[PET-MAD-S 1.6 (machine-learned potential)] CuBi3O6 in P2/m, neutral Cu vacancy, 40-atom cell, from the pure elements: formation energy = 2.84 eV
[r2SCAN+rVV10] NbV3O10 in Pm: hole mass (harmonic mean over directions) = 2.839 m_e
[SevenNet-0 (machine-learned potential)] CaAlSi in I41md, (100) surface plane, film thickness 8.4 Å: surface energy = 0.77 J/m²
[HISS] hexagonal Sb2Te in P-3m1, As atom occupying a Sb lattice site (As_Sb) (site 1 of 3), sublattice concentration 1/24 (remark: doubtful): density of states within about 0.4 eV of the Fermi level = 0.102 states/eV per atom